Computed values

formula; symmetry; functional; heat of formation [eV/atom]
CrNiAgF6; C2/c; PBE+U; -2.36
RuCoCu4Al6; P2/m; DFT (LDA); -0.22
V2Ta2Sr5O15; P-3m1; PBE+U; -3.13
Na4SiCO6; C2; WC; -1.95